r²SCAN predicts that trigonal FeCo2 (space group P-3m1) has an interband ε2 (0.5 eV) of 23, an interband ε2 (0.75 eV) of 12, an interband ε2 (1 eV) of 14, an interband ε2 (1.25 eV) of 9.6, an interband ε2 (1.5 eV) of 13 and an interband ε2 (2 eV) of 17.

r²SCAN predicts that monoclinic TaNiP (space group P21/m) has an interband ε2 (0.5 eV) of 72, an interband ε2 (0.75 eV) of 49, an interband ε2 (1 eV) of 37, an interband ε2 (1.25 eV) of 27, an interband ε2 (1.5 eV) of 23 and an interband ε2 (2 eV) of 18.

r²SCAN predicts that tetragonal SrPd4Si2 (space group P42/mnm) has an interband ε2 (3 eV) of 8.5 and an interband ε2 (5 eV) of 5.3.

r²SCAN gives hexagonal ScNi2Ga3 (space group P6/mmm) an interband ε2 (0.5 eV) of 83, an interband ε2 (0.75 eV) of 35, an interband ε2 (1 eV) of 17, an interband ε2 (1.25 eV) of 10, an interband ε2 (1.5 eV) of 9.6 and an interband ε2 (2 eV) of 17.

r²SCAN predicts that cubic EuNiH3 (space group Pm-3m) has an interband ε2 (3 eV) of 6.2 and an interband ε2 (5 eV) of 3.0.

r²SCAN gives orthorhombic Fe2Co (space group Cmmm) an interband ε2 (3 eV) of 18 and an interband ε2 (5 eV) of 5.4.

r²SCAN gives hexagonal Ag3Zn4 (space group P63/m) an interband ε2 (0.5 eV) of 132, an interband ε2 (0.75 eV) of 78, an interband ε2 (1 eV) of 35, an interband ε2 (1.25 eV) of 20, an interband ε2 (1.5 eV) of 12 and an interband ε2 (2 eV) of 7.1.

r²SCAN gives cubic ordered Ba0.5Ca0.5Pd2 (space group F-43m) an interband ε2 (0.5 eV) of 27, an interband ε2 (0.75 eV) of 22, an interband ε2 (1 eV) of 24, an interband ε2 (1.25 eV) of 23, an interband ε2 (1.5 eV) of 31 and an interband ε2 (2 eV) of 27.

r²SCAN predicts that hexagonal Zr3Nb2Ga3 (space group P63/mcm) has an interband ε2 (0.5 eV) of 45, an interband ε2 (0.75 eV) of 33, an interband ε2 (1 eV) of 33, an interband ε2 (1.25 eV) of 28, an interband ε2 (1.5 eV) of 27 and an interband ε2 (2 eV) of 25.

r²SCAN gives orthorhombic ZrRh6Zn5 (space group Cmmm) an interband ε2 (3 eV) of 15 and an interband ε2 (5 eV) of 8.3.

r²SCAN gives orthorhombic La2Al3 (space group Fdd2) an interband ε2 (3 eV) of 11 and an interband ε2 (5 eV) of 8.1.

r²SCAN gives tetragonal BaLaZn2 (space group P4/mmm) an interband ε2 (0.5 eV) of 44, an interband ε2 (0.75 eV) of 38, an interband ε2 (1 eV) of 27, an interband ε2 (1.25 eV) of 20, an interband ε2 (1.5 eV) of 19 and an interband ε2 (2 eV) of 18.

r²SCAN predicts that orthorhombic NiSbF (space group Pmmn) has an interband ε2 (3 eV) of 12 and an interband ε2 (5 eV) of 4.5.

r²SCAN predicts that trigonal YMgAu2Al2 (space group P-3m1) has an interband ε2 (0.5 eV) of 46, an interband ε2 (0.75 eV) of 38, an interband ε2 (1 eV) of 31, an interband ε2 (1.25 eV) of 20, an interband ε2 (1.5 eV) of 16 and an interband ε2 (2 eV) of 8.9.

r²SCAN predicts that tetragonal La2MgZn4Ga3 (space group P-4m2) has an interband ε2 (0.5 eV) of 50, an interband ε2 (0.75 eV) of 34, an interband ε2 (1 eV) of 24, an interband ε2 (1.25 eV) of 24, an interband ε2 (1.5 eV) of 23 and an interband ε2 (2 eV) of 23.

r²SCAN gives tetragonal Ca8In (space group I4/mmm) an interband ε2 (0.5 eV) of 93, an interband ε2 (0.75 eV) of 42, an interband ε2 (1 eV) of 26, an interband ε2 (1.25 eV) of 20, an interband ε2 (1.5 eV) of 15 and an interband ε2 (2 eV) of 6.0.

r²SCAN gives rhombohedral Ni2As3 (space group R-3c) an interband ε2 (3 eV) of 21 and an interband ε2 (5 eV) of 6.9.

r²SCAN gives orthorhombic La4CoInBi (space group Cmcm) an interband ε2 (0.5 eV) of 54, an interband ε2 (0.75 eV) of 37, an interband ε2 (1 eV) of 25, an interband ε2 (1.25 eV) of 19, an interband ε2 (1.5 eV) of 18 and an interband ε2 (2 eV) of 15.

r²SCAN+rVV10 gives monoclinic Ag2InBi2 (space group P21/m) an interband ε2 (0.5 eV) of 107, an interband ε2 (0.75 eV) of 105, an interband ε2 (1 eV) of 67, an interband ε2 (1.25 eV) of 49, an interband ε2 (1.5 eV) of 40 and an interband ε2 (2 eV) of 24.

r²SCAN+rVV10 gives SnBi3 (space group Pmm2) an interband ε2 (0.5 eV) of 105, an interband ε2 (0.75 eV) of 90, an interband ε2 (1 eV) of 57, an interband ε2 (1.25 eV) of 61, an interband ε2 (1.5 eV) of 47 and an interband ε2 (2 eV) of 24.

r²SCAN gives tetragonal YIr2GeSi (space group P4/nmm) an interband ε2 (0.5 eV) of 39, an interband ε2 (0.75 eV) of 29, an interband ε2 (1 eV) of 28, an interband ε2 (1.25 eV) of 34, an interband ε2 (1.5 eV) of 24 and an interband ε2 (2 eV) of 16.

r²SCAN gives orthorhombic LaPd3Al2 (space group Cmcm) an interband ε2 (3 eV) of 11 and an interband ε2 (5 eV) of 7.0.

r²SCAN predicts that ThFe5 (space group P6/mmm) has an interband ε2 (0.5 eV) of 54, an interband ε2 (0.75 eV) of 36, an interband ε2 (1 eV) of 39, an interband ε2 (1.25 eV) of 36, an interband ε2 (1.5 eV) of 31 and an interband ε2 (2 eV) of 26.

r²SCAN predicts that hexagonal MnNi3 (space group P63/mmc) has an interband ε2 (3 eV) of 18 and an interband ε2 (5 eV) of 7.1.

r²SCAN gives tetragonal NiRh5Zn4 (space group P4/mmm) an interband ε2 (0.5 eV) of 59, an interband ε2 (0.75 eV) of 40, an interband ε2 (1 eV) of 34, an interband ε2 (1.25 eV) of 22, an interband ε2 (1.5 eV) of 18 and an interband ε2 (2 eV) of 17.

r²SCAN gives tetragonal Nb2Pt9Zn (space group P4/mmm) an interband ε2 (3 eV) of 29 and an interband ε2 (5 eV) of 8.0.

r²SCAN predicts that orthorhombic AgAu2In2 (space group Pmmn) has an interband ε2 (3 eV) of 9.3 and an interband ε2 (5 eV) of 3.4.

r²SCAN predicts that tetragonal Sc2VRu5Si2 (space group P4/mbm) has an interband ε2 (0.5 eV) of 16, an interband ε2 (0.75 eV) of 9.3, an interband ε2 (1 eV) of 14, an interband ε2 (1.25 eV) of 23, an interband ε2 (1.5 eV) of 31 and an interband ε2 (2 eV) of 29.

r²SCAN gives orthorhombic Pd2Au2Sn (space group Imma) an interband ε2 (0.5 eV) of 61, an interband ε2 (0.75 eV) of 36, an interband ε2 (1 eV) of 28, an interband ε2 (1.25 eV) of 18, an interband ε2 (1.5 eV) of 15 and an interband ε2 (2 eV) of 13.

r²SCAN gives monoclinic Zr2Pd4Al3 (space group C2/m) an interband ε2 (0.5 eV) of 76, an interband ε2 (0.75 eV) of 43, an interband ε2 (1 eV) of 29, an interband ε2 (1.25 eV) of 21, an interband ε2 (1.5 eV) of 18 and an interband ε2 (2 eV) of 15.

r²SCAN predicts that orthorhombic PtZnSi (space group Pnma) has an interband ε2 (0.5 eV) of 14, an interband ε2 (0.75 eV) of 19, an interband ε2 (1 eV) of 30, an interband ε2 (1.25 eV) of 41, an interband ε2 (1.5 eV) of 31 and an interband ε2 (2 eV) of 21.

r²SCAN gives monoclinic TlBa4Bi3O12 (space group C2/m) an interband ε2 (0.5 eV) of 0.00, an interband ε2 (0.75 eV) of 0.00, an interband ε2 (1 eV) of 3.9, an interband ε2 (1.25 eV) of 13, an interband ε2 (1.5 eV) of 5.8 and an interband ε2 (2 eV) of 2.0.